{"compound": "ZrCuGe2", "space_group": "P4/nmm", "method": "r²SCAN", "work of adhesion Wad on Zn(0001) (r2SCAN) [J/m2]": 1.45, "wetting ratio Wad/2γ with Zn(0001) (r²SCAN)": 1.868}
{"compound": "P4/mbm RbAlF4(100) on P63/mmc MoTe2(0001)", "method": "r2SCAN+rVV10", "ideal work of separation [J/m2]": 0.242, "shortest film–substrate distance [Å]": 3.31, "interface dipole [eV]": -0.277}